Formula  Symmetry  Method  Bulk modulus K [GPa]
Ag2CdSiTe2Se2  C2  r2SCAN+rVV10  45
orthorhombic Ta2Mn3Fe  Amm2, no. 38  r²SCAN  168